Within r2SCAN+rVV10, SiMe3Cl adsorbed on fluorinated monoclinic HfO2(001), with 7.6 bridging F per nm² (intact molecule, surface coverage 0.95 nm^-2) (remark: not checked against measurements; one of several forms of this termination; the surface is metastable, as it has a lower form; at best metastable, as a reacted form is lower in r2SCAN+rVV10) is found to have an adsorption energy (negative if bound) of -0.83 eV.